According to r²SCAN, Rh<sub>4</sub>La<sub>5</sub>Si<sub>10</sub> in P4/mbm has a mean atoms-in-molecules (AIM) charge on La of 1.46 e, a mean atoms-in-molecules (AIM) charge on Rh of -1.12 e and a mean atoms-in-molecules (AIM) charge on Si of -0.28 e.